Computed values

Compound & Symmetry & Functional & Total magnetic moment per atom [Bohr magnetons per atom] \\
\hline
rhombohedral Bi$_2$ScGaO$_6$ & R3 & vdW-DF3-opt2 & 0.00 \\